{"formula": "ordered In₀.₇₅Ga₀.₂₅Se", "sg": "No. 65", "xc": "DFT (r2SCAN)", "maximum first-shell Ga–neighbour separation r_max [Å]": 2.963}
{"formula": "BiNbSe4", "sg": "Cmmm", "xc": "DFT (PBE)", "ΔEf [eV atom⁻¹]": -0.35}
{"formula": "Sr₂RuTaO₆ (strontium ruthenium tantalum oxide)", "sg": "No. 123", "xc": "SCAN", "remark": "doubtful: it includes the strain energy of another functional's geometry", "ΔEf [eV atom⁻¹]": -2.77}
{"formula": "Mn₃PtAu₂Sb₃ (manganese platinum gold antimonide)", "sg": "No. 156", "case": "constrained to the Mn₃PtNi₂Sb₃ lattice", "xc": "DFT (r2SCAN)", "magnetic moment [Bohr magnetons per atom]": 1.52}
{"formula": "MgLu₂O₄ (magnesium lutetium oxide)", "sg": "No. 139", "xc": "TASK", "calculated energy band gap [eV]": 5.06}
{"formula": "Ca₂YNbO₆ (calcium yttrium niobium oxide)", "sg": "No. 9", "xc": "MACE-MPA-0 (machine-learned potential)", "V/N [Å^3/atom]": 15.6}
{"formula": "K2TaNbO6", "sg": "Fm-3m", "xc": "DFT (PBEsol)", "lowest zone-center optical phonon frequency (negative if imaginary) [cm-1]": -114.2, "direction-averaged optical dielectric constant": 5.929, "long-wavelength index of refraction (isotropic average)": 2.435, "linear birefringence (e-ray index minus o-ray index)": 0.000, "experimental value": "KTa0.5Nb0.5O3 (alloy): refractive index = 2.275 (film, at 488 nm)"}
{"formula": "fluorite-type SiO₂", "xc": "DFT-LDA", "remark": "doubtful: it includes the strain energy of another functional's geometry", "structural energy difference relative to the Imma form [meV per atom]": 850.8}
{"formula": "OsIrS₄ (osmium iridium sulfide)", "sg": "No. 10", "case": "under an applied pressure of 1.5 GPa", "xc": "rVV10", "calculated energy band gap [eV]": 0.00}
{"formula": "Hf2S3O", "sg": "P21", "case": "-2.4% biaxial strain in the (001) plane", "xc": "PET-MAD-S 1.6 (machine-learned potential)", "V/N [Å^3/atom]": 18.2}
{"formula": "AuBiS₂ (gold bismuth sulfide)", "sg": "No. 187", "xc": "DFT (PBEsol)", "calculated Eg^dir [eV]": 1.496}
{"formula": "Ag₃Bi₂SbSe₆", "sg": "No. 164", "xc": "SevenNet-l3i5 (machine-learned potential)", "lowest zone-center optical phonon frequency (negative if imaginary) [cm-1]": -42.26}